Compound  Symmetry  Case  Method  Result
Sc2SbBi  P63/mmc  -  rSCAN  N(E) within ~0.2 eV of E_F 0.189 states/eV per atom
Al₂C  P6₃/mmc  -  WC  N(E) within ~0.2 eV of E_F 0.061 states/eV per atom
NiWTi₂  Fm3̄m  -  DFT-PBEsol  N(E) within ~0.2 eV of E_F 0.487 states/eV per atom; average Fermi velocity 3.111 10⁵ m/s; VRH shear modulus G 83.94 GPa; VRH Young's modulus 219.5 GPa; C11 303.9 GPa; C12 133.5 GPa
ordered In₀.₅Ga₀.₅Sb  P2/m  on the lattice of InAuSb2  PBEsol+D3  N(E) within ~0.2 eV of E_F 0.547 states/eV per atom
CoMnTe  F4̄3m  -1.5% uniaxial strain along [111]  DFT (LDA)  N(E) within ~0.2 eV of E_F 0.460 states/eV per atom; average Fermi velocity 4.169 10⁵ m/s; spin polarisation near the Fermi level 99.99 %; maximum local spin moment 3.315 μ_B
TaGe₂  P4/nmm  -  DFT (r2SCAN)  N(E) within ~0.2 eV of E_F 0.345 states/eV per atom; ħω_p (directional average) 4.321 eV; ab-plane unscreened plasma frequency 4.971 eV; c-axis unscreened plasma energy 2.564 eV; (ρλ)_avg over directions 16.17 10⁻¹⁶ Ω m²; product of resistivity and electron mean free path in the ab plane 12.14 10⁻¹⁶ Ω m²
RuWVTa  P4mm  -4.5% uniaxial strain along [110]  rVV10  N(E) within ~0.2 eV of E_F 0.529 states/eV per atom; average Fermi velocity 3.234 10⁵ m/s; E(ε) − E(0) 26.01 meV atom⁻¹; uniaxial stress (+ tensile, − compressive) -11.54 GPa
LiCaAs  I4/mmm  -  DFT-PBEsol  N(E) within ~0.2 eV of E_F 0.192 states/eV per atom
Hf₄CO₃  Pm3̄m  -  DFT (r2SCAN)  N(E) within ~0.2 eV of E_F 0.421 states/eV per atom
Ni₂La₂GeSi  P6̄m2  -  DFT-PBEsol  N(E) within ~0.2 eV of E_F 0.953 states/eV per atom; VRH shear modulus G 28.66 GPa; VRH Young's modulus 78.29 GPa; C11 144.4 GPa; C12 100.2 GPa; C13 67.30 GPa
AuAgLa₂  Amm2  -  revTPSS  N(E) within ~0.2 eV of E_F 0.896 states/eV per atom; average Fermi velocity 3.131 10⁵ m/s
VB₂  R3̄m  on the lattice of CrB2  DFT (r2SCAN)  N(E) within ~0.2 eV of E_F 0.157 states/eV per atom